Simulation summary

180° domain wall lying on (11-20) in R3c LiTaO3, Y wall, +3% biaxial strain perpendicular to the polar axis / r²SCAN+rVV10 (remark: not checked against measurements) / areal energy density of the domain wall 68.6 mJ/m² / Ea for one-step motion of the whole domain wall, per unit area 16.6 mJ/m² / critical field for barrierless motion of the entire domain wall at 0 K 1.7 MV/cm / difference in polarization between the domains on either side of the wall 109.7 μC/cm2 / excess length normal to the domain wall -1 pm / largest Bloch-like polar displacement in the wall 0.02 Å
(010) 180° DW in polar Pca21-phase Hf0.125Zr0.875O2, tetragonal distortion of equal sign in both domains, polar layers at the same height, 1 random configuration, cell size 216 sites / HSE06 on r²SCAN+rVV10 geometries (remark: not checked against measurements; a lower form on the path isn't counted) / areal energy density of the domain wall 293 mJ/m²
180° domain wall lying on (11-20) in R3c LiNbO3, Y wall, -1% biaxial strain perpendicular to the polar axis / HSE06 on r²SCAN+rVV10 geometries (remark: not checked against measurements) / areal energy density of the domain wall 180.5 mJ/m²